Computed values

1. 2H-MoS2, H-vacancy pair (H_i–V_S), 2H polytype, at the measured lattice, charge +1, atom: S with 3 Mo at 2.39 to 2.41 Å, 4.0 Å from the defect: HSE06 ΔSCF on r²SCAN geometries (remark: such values missed their lab check, which had only other elements) ΔBE(S 2p) vs. defect-free bulk 0.52 eV